antifluorite dicalcium silicide | DFT (LDA) | speed of sound (longitudinal, polycrystalline): 6.118 km/s | isotropic aggregate V$_{S}$: 3.581 km/s | Debye temperature from elastic constants: 383.8 K
cubic CsKNaAlH$_{6}$ (space group F-43m) | DFT-PBEsol | speed of sound (longitudinal, polycrystalline): 4.546 km/s | isotropic aggregate V$_{S}$: 2.783 km/s | Debye temperature from elastic constants: 378.3 K
cubic strontium tin oxide | rigid-ion Morse (force field) | speed of sound (longitudinal, polycrystalline): 6.670 km/s | isotropic aggregate V$_{S}$: 3.849 km/s | Debye temperature from elastic constants: 534.8 K
Al4As2PSb (space group Pm) | PET-MAD-S 1.6 (machine-learned potential) | speed of sound (longitudinal, polycrystalline): 5.648 km/s | isotropic aggregate V$_{S}$: 3.220 km/s | Debye temperature from elastic constants: 370.1 K
cubic Si$_{3}$As$_{4}$ (space group P-43m) | DFT-r2SCAN | speed of sound (longitudinal, polycrystalline): 5.501 km/s | isotropic aggregate V$_{S}$: 3.308 km/s | Debye temperature from elastic constants: 391.0 K
B3 aluminium arsenide | PBE+D3(BJ) | speed of sound (longitudinal, polycrystalline): 5.874 km/s | isotropic aggregate V$_{S}$: 3.321 km/s | Debye temperature from elastic constants: 385.9 K; vs measured: longitudinal speed of sound 5.7 km/s (approximate, derived from GaAs/AlAs superlattice line frequencies with elastic model, along growth axis, Raman folded acoustic phonons), Debye temperature 417 K (cubic, 300 K)
rhombohedral Ta$_{2}$MoN$_{3}$ (space group R32) | DFT-PBEsol | speed of sound (longitudinal, polycrystalline): 7.023 km/s | isotropic aggregate V$_{S}$: 4.036 km/s | Debye temperature from elastic constants: 611.2 K
rock-salt yttrium(III) phosphide (space group Fm-3m) | PET-OMat-S (machine-learned potential) | speed of sound (longitudinal, polycrystalline): 5.979 km/s | isotropic aggregate V$_{S}$: 3.575 km/s | Debye temperature from elastic constants: 415.4 K
cubic Sr$_{4}$TeS$_{3}$ (space group Pm-3m) | DFT-PBEsol | speed of sound (longitudinal, polycrystalline): 4.607 km/s | isotropic aggregate V$_{S}$: 2.711 km/s | Debye temperature from elastic constants: 290.5 K
tetragonal Zn$_{2}$CdHgS$_{4}$ (space group P-42m) | DFT-PBE | speed of sound (longitudinal, polycrystalline): 4.223 km/s | isotropic aggregate V$_{S}$: 2.127 km/s | Debye temperature from elastic constants: 249.3 K
alpha-CsCl (space group Pm-3m) | DFT-r2SCAN | speed of sound (longitudinal, polycrystalline): 2.902 km/s | isotropic aggregate V$_{S}$: 1.677 km/s | Debye temperature from elastic constants: 168.8 K; vs measured: longitudinal speed of sound 2.82 km/s (CsCl type, 286 K, Hill average from single-crystal constants, ultrasonic pulse), transverse speed of sound 1.586 km/s (CsCl type, 298 K, Hill average from single-crystal constants, ultrasonic pulse), Debye temperature 175 K
YScInN3 (space group Pmmm) | DFT-PBEsol | speed of sound (longitudinal, polycrystalline): 7.287 km/s | isotropic aggregate V$_{S}$: 4.251 km/s | Debye temperature from elastic constants: 601.1 K